Computed values

Formula; Space group; Method; G [GPa]; E-modulus [GPa]
Mg2ZnSe6; P21/c; r2SCAN+rVV10; 32; 82